anatase TiO2, Zn replacing Ti (Zn_Ti), net spin 2 μB at charge +2 and 1 μB at charge +1 / HISS (remark: the same atoms are lower as another defect; such values missed their lab check) / effective phonon energy at charge +2, +2/+1 configuration coordinate: 43 meV / Franck–Condon shift d_FC in charge state +1, from the geometry of charge state +2: 1.65 eV / dimensionless Huang–Rhys coupling constant S for the defect relaxing in charge state +1 from its charge +2 geometry: 32 / effective phonon energy at charge +1, +2/+1 configuration coordinate: 48 meV / full width at half maximum of the emission band at 0 K for electron capture at charge +2: 0.68 eV